DFT results

DFT-HSE06 gives Ga on Si's site in α-quartz SiO2 (space group P3221) (charge +1, spin 1, about C1 symmetry, nucleus: O with 2 Si at 1.59 to 1.64 Å, 2.56 Å from the atom with the most spin) (remark: HSE06, which gave the structure, may spread the hole too far) an isotropic ¹⁷O hyperfine coupling a of -0.83 MHz, an axial ¹⁷O hyperfine coupling b (A∥ = a + 2b) of -4.24 MHz, a quadrupole coupling eQVzz/h of ¹⁷O of -5.08 MHz, a field-gradient asymmetry η of 0.31, a net spin on the atom (in its Voronoi cell) of 0.045 electrons and a net s spin on the atom (in its PAW sphere) of 0.001 electrons. DFT-HSE06 predicts that nitrogen replacing oxygen in polar orthorhombic hafnium oxide (space group Pca21) (charge 0, spin 1/2, on the O site with 3 Hf at a mean 2.10 Å, about C1 symmetry, nucleus: O with 3 Hf at 2.03 to 2.14 Å, 2.81 Å from the atom with the most spin) (remark: the electron may be partly the host's own) has an isotropic ¹⁷O hyperfine coupling a of -9.38 MHz, an axial ¹⁷O hyperfine coupling b (A∥ = a + 2b) of -3.99 MHz, a quadrupole coupling eQVzz/h of ¹⁷O of 1.97 MHz, a field-gradient asymmetry η of 0.73, a net spin on the atom (in its Voronoi cell) of 0.022 electrons and a net s spin on the atom (in its PAW sphere) of 0.001 electrons. DFT-HSE06 predicts that carbon replacing aluminum neighboring a native oxygen interstitial in corundum (alumina) (charge 0, spin 1/2, about C1 symmetry, nucleus: O with 1 C at 1.20 Å, part of the defect, 1.84 Å from the atom with the most spin) (remark: this charge is never the stable one) has an isotropic ¹⁷O hyperfine coupling a of -135 MHz, an axial ¹⁷O hyperfine coupling b (A∥ = a + 2b) of -46.8 MHz, a quadrupole coupling eQVzz/h of ¹⁷O of 8.37 MHz, a field-gradient asymmetry η of 0.47, a net spin on the atom (in its Voronoi cell) of 0.244 electrons and a net s spin on the atom (in its PAW sphere) of 0.017 electrons. DFT-HSE06 predicts that Fe on Hf's site in HfZrO4 (space group Pc) (polar orthorhombic phase, Hf and Zr in alternate (001) planes, charge +2, spin 2, about C1 symmetry, nucleus: O with 1 Fe at 1.79 Å, 1 Zr at 2.53 Å and 1 Hf at 2.78 Å, 1.79 Å from the atom with the most spin) (remark: a lower, rearranged state exists; the ground state is unsure) has an isotropic ¹⁷O hyperfine coupling a of -17.0 MHz, an axial ¹⁷O hyperfine coupling b (A∥ = a + 2b) of -23.9 MHz, a net spin on the atom (in its Voronoi cell) of 0.763 electrons, a net s spin on the atom (in its PAW sphere) of 0.013 electrons and a net p spin on the atom (in its PAW sphere) of 0.636 electrons.